Calculated properties

BiTiRuO6 in P312 by DFT (r2SCAN) → ΔH_f -1.91 eV/atom
RaFeO3 in P4/mbm by DFT (r2SCAN) → ΔH_f -2.07 eV/atom
Cr3Si-type Mo3Sn by OFR2 → ΔH_f 0.05 eV/atom
MnSiF6 in R-3 by r2SCAN+U → ΔH_f -3.29 eV/atom
Rb2CeO3 in Cmc2_1 by hybrid DFT (HSE06) → ΔH_f -2.32 eV/atom
α-Al4SiC4 by r2SCAN+rVV10 → ΔH_f -0.20 eV/atom
Mn4Fe2Ga3 in P-3m1 by DFT (r2SCAN) → ΔH_f -0.13 eV/atom
Bi3SbS6 in P2_1/m by hybrid DFT (HSE06) → ΔH_f -0.33 eV/atom
hexagonal Mn5Si3 in P6_3/mcm by DFT (r2SCAN) → ΔH_f -0.38 eV/atom; vs experimental value: formation enthalpy = -48 kcal/mol (D88, 298 K)
YFe6Ga6 in Immm by DFT (r2SCAN) → ΔH_f -0.28 eV/atom
Sc7Ge2Te2 in C2/m by DFT (r2SCAN) → ΔH_f -0.89 eV/atom
ZrVO4 in P2/c by hybrid DFT (HSE06) → ΔH_f -3.08 eV/atom
BaCd2O3 in Pmmn by hybrid DFT (HSE06) → ΔH_f -1.56 eV/atom
NaBeAsO4 in I-4 by DFT (r2SCAN) → ΔH_f -2.08 eV/atom
K3Ag3Bi2 in R-3m by r2SCAN+rVV10 → ΔH_f -0.31 eV/atom
CaRh5P3 in Cmcm by DFT (r2SCAN) → ΔH_f -0.84 eV/atom
LaAsTe3 in Pna2_1 by DFT (r2SCAN) → ΔH_f -0.89 eV/atom
C14 ScFe2 by DFT (r2SCAN) → ΔH_f -0.15 eV/atom
Co5Al in P-62m by DFT (r2SCAN) → ΔH_f -0.07 eV/atom
Li2SnSiS4 in I-42m by r2SCAN+rVV10 → ΔH_f -1.01 eV/atom
LiAg5Au4 in Cmmm by DFT (r2SCAN) → ΔH_f -0.16 eV/atom
TlGaTe2 in I4/mcm by r2SCAN+rVV10 → ΔH_f -0.44 eV/atom
Y4InN3 in P6_3/mmc by DFT (r2SCAN) → ΔH_f -1.60 eV/atom
Ag3PS4 in Pmn2_1 by hybrid DFT (HSE06) → ΔH_f -0.28 eV/atom